First-principles data

r²SCAN gives Ca2Cu2Ag (No. 127) an unsigned quadrupole coupling constant (QCC) of Cu of 21.8 MHz, a position of the highest-frequency peak in the copper NQR spectrum of 10.9 MHz, a principal EFG component Vzz at the Ag site of 8.24 ×10²¹ V/m² and an Ag quadrupolar asymmetry parameter ηQ of 0.00. r²SCAN+rVV10 predicts that Tl2CeSe2Cl2 (No. 139) has an unsigned quadrupole coupling constant (QCC) of Cl of 7.24 MHz and a position of the highest-frequency peak in the chlorine NQR spectrum of 3.62 MHz. r²SCAN predicts that Rh2ZnIn (No. 123) has an unsigned quadrupole coupling constant (QCC) of In of 11.1 MHz and a position of the highest-frequency peak in the indium NQR spectrum of 1.85 MHz. r²SCAN+U predicts that Zn2NiWO6 (P21/c) has an unsigned quadrupole coupling constant (QCC) of Ni of 18.9 MHz, a position of the highest-frequency peak in the nickel NQR spectrum of 9.48 MHz, a principal EFG component Vzz at the W site of 23.9 ×10²¹ V/m² and a W quadrupolar asymmetry parameter ηQ of 0.30. r²SCAN predicts that LiBaBS3 (No. 14) has an unsigned quadrupole coupling constant (QCC) of Ba of 14.5 MHz, a position of the highest-frequency peak in the barium NQR spectrum of 8.03 MHz, a principal EFG component Vzz at the B site of 2.41 ×10²¹ V/m², a B quadrupolar asymmetry parameter ηQ of 0.15, an unsigned quadrupole coupling constant (QCC) of B of 2.37 MHz and a position of the highest-frequency peak in the boron NQR spectrum of 1.19 MHz. r²SCAN gives CaNbRu (No. 129) an unsigned quadrupole coupling constant (QCC) of Nb of 57.8 MHz, a position of the highest-frequency peak in the niobium NQR spectrum of 9.63 MHz, a principal EFG component Vzz at the Ru site of -2.26 ×10²¹ V/m², a Ru quadrupolar asymmetry parameter ηQ of 0.00, an unsigned quadrupole coupling constant (QCC) of Ru of 25.1 MHz and a position of the highest-frequency peak in the ruthenium NQR spectrum of 7.53 MHz. r²SCAN predicts that LaNiP (No. 194) has an unsigned quadrupole coupling constant (QCC) of Ni of 32.1 MHz, a position of the highest-frequency peak in the nickel NQR spectrum of 16.0 MHz, a principal EFG component Vzz at the P site of -2.05 ×10²¹ V/m² and a P quadrupolar asymmetry parameter ηQ of 0.00. r²SCAN gives GdOs2GeSi (No. 107) an unsigned quadrupole coupling constant (QCC) of Ge of 15.8 MHz, a position of the highest-frequency peak in the germanium NQR spectrum of 2.64 MHz, a principal EFG component Vzz at the Si site of 2.99 ×10²¹ V/m² and a Si quadrupolar asymmetry parameter ηQ of 0.00. r²SCAN predicts that La2Ni3GaSn4 (No. 115) has an unsigned quadrupole coupling constant (QCC) of Ga of 22.0 MHz and a position of the highest-frequency peak in the gallium NQR spectrum of 11.0 MHz. r²SCAN gives RbGdMo2O8 (P-3m1) an unsigned quadrupole coupling constant (QCC) of Gd of 309 MHz, a position of the highest-frequency peak in the gadolinium NQR spectrum of 155 MHz, a principal EFG component Vzz at the Mo site of 1.06 ×10²¹ V/m², a Mo quadrupolar asymmetry parameter ηQ of 0.00, an unsigned quadrupole coupling constant (QCC) of Mo of 0.563 MHz and a position of the highest-frequency peak in the molybdenum NQR spectrum of 0.169 MHz. r²SCAN predicts that CuInCr4S8 (No. 160) has an unsigned quadrupole coupling constant (QCC) of In of 30.9 MHz and a position of the highest-frequency peak in the indium NQR spectrum of 5.14 MHz. r²SCAN gives InGaTeO6 (No. 163) an unsigned quadrupole coupling constant (QCC) of Ga of 9.08 MHz, a position of the highest-frequency peak in the gallium NQR spectrum of 4.54 MHz, a principal EFG component Vzz at the Te site of 2.82 ×10²¹ V/m², a Te quadrupolar asymmetry parameter ηQ of 0.00, a principal EFG component Vzz at the O site of -11.2 ×10²¹ V/m² and an O quadrupolar asymmetry parameter ηQ of 0.85. r²SCAN+U gives CaVP2O7 (No. 14) an unsigned quadrupole coupling constant (QCC) of V of 1.16 MHz and a position of the highest-frequency peak in the vanadium NQR spectrum of 0.234 MHz. r²SCAN+rVV10 gives Rb3BAs2 (No. 15) an unsigned quadrupole coupling constant (QCC) of As of 20.1 MHz and a position of the highest-frequency peak in the arsenic NQR spectrum of 10.2 MHz. r²SCAN gives CaSc2Pd4Ge4 (Immm) an unsigned quadrupole coupling constant (QCC) of Sc of 4.96 MHz, a position of the highest-frequency peak in the scandium NQR spectrum of 0.953 MHz, a principal EFG component Vzz at the Pd site of -3.58 ×10²¹ V/m², a Pd quadrupolar asymmetry parameter ηQ of 0.06, an unsigned quadrupole coupling constant (QCC) of Pd of 57.1 MHz and a position of the highest-frequency peak in the palladium NQR spectrum of 17.1 MHz. r²SCAN predicts that Ni9GaAl2 (No. 123) has an unsigned quadrupole coupling constant (QCC) of Al of 0.143 MHz and a position of the highest-frequency peak in the aluminum NQR spectrum of 0.043 MHz. r²SCAN gives LaPtCuSn2 (No. 129) an unsigned quadrupole coupling constant (QCC) of Cu of 10.9 MHz and a position of the highest-frequency peak in the copper NQR spectrum of 5.43 MHz. r²SCAN gives CaPdIO6 (No. 163) an unsigned quadrupole coupling constant (QCC) of I of 50.5 MHz, a position of the highest-frequency peak in the iodine NQR spectrum of 13.6 MHz, a principal EFG component Vzz at the O site of -14.4 ×10²¹ V/m², an O quadrupolar asymmetry parameter ηQ of 0.68, an unsigned quadrupole coupling constant (QCC) of O of 8.90 MHz and a position of the highest-frequency peak in the oxygen NQR spectrum of 2.48 MHz. r²SCAN predicts that Mg3MnRh3 (No. 166) has an unsigned quadrupole coupling constant (QCC) of Mn of 50.3 MHz, a position of the highest-frequency peak in the manganese NQR spectrum of 15.1 MHz, a principal EFG component Vzz at the Rh site of 6.93 ×10²¹ V/m² and a Rh quadrupolar asymmetry parameter ηQ of 0.04. r²SCAN gives Ca2Pt3Ge2 (No. 12) an unsigned quadrupole coupling constant (QCC) of Ge of 13.4 MHz and a position of the highest-frequency peak in the germanium NQR spectrum of 2.15 MHz. r²SCAN gives ZrAlB4 (No. 191) an unsigned quadrupole coupling constant (QCC) of Al of 1.82 MHz, a position of the highest-frequency peak in the aluminum NQR spectrum of 0.546 MHz, a principal EFG component Vzz at the B site of 0.64 ×10²¹ V/m², a B quadrupolar asymmetry parameter ηQ of 0.00, an unsigned quadrupole coupling constant (QCC) of B of 0.626 MHz and a position of the highest-frequency peak in the boron NQR spectrum of 0.313 MHz. r²SCAN gives PbMg(BO3)2 (R-3) an unsigned quadrupole coupling constant (QCC) of O of 5.17 MHz and a position of the highest-frequency peak in the oxygen NQR spectrum of 1.42 MHz. r²SCAN gives beta-calcium tetrahydroborate (No. 84) an unsigned quadrupole coupling constant (QCC) of B of 0.147 MHz and a position of the highest-frequency peak in the boron NQR spectrum of 0.074 MHz. r²SCAN+rVV10 gives La4GaBiN (Cmcm) an unsigned quadrupole coupling constant (QCC) of Bi of 147 MHz, a position of the highest-frequency peak in the bismuth NQR spectrum of 23.6 MHz, a principal EFG component Vzz at the N site of 2.24 ×10²¹ V/m², a N quadrupolar asymmetry parameter ηQ of 0.10, an unsigned quadrupole coupling constant (QCC) of N of 1.11 MHz and a position of the highest-frequency peak in the nitrogen NQR spectrum of 0.858 MHz.